DFT results

gaseous Te(tBu), name: (tert-butyl)tellurium by binary-encounter-Bethe (BEB) theory on Hartree-Fock orbitals with an ωB97M-V threshold (remark: not checked against measurements) -> total electron-impact ionization cross section Q_ion(10 eV) 0.711 Å², total electron-impact ionization cross section Q_ion(12 eV) 1.84 Å², total electron-impact ionization cross section Q_ion(15 eV) 3.59 Å², total electron-impact ionization cross section Q_ion(20 eV) 7.10 Å², total electron-impact ionization cross section Q_ion(30 eV) 11.9 Å², total electron-impact ionization cross section Q_ion(50 eV) 15.4 Å²
EtSH adsorbed on amorphous SiO2 with 2.1 OSiMe3 and 2.1 OH per nm², coverage 0.69 per nm², intact by r2SCAN+rVV10 (remark: not checked against measurements; distant slab atoms move, so it may depend on the cell's size; one small patch, and a learned potential made the glass; the surface is metastable, as it has a lower form) -> E_ads (negative for stable adsorption) -0.50 eV